Simulation summary

formula & space group & theory & volume per atom [Å³ per atom] \\
\hline
TmTc2 & P63/mmc & r2SCAN & 17.8 \\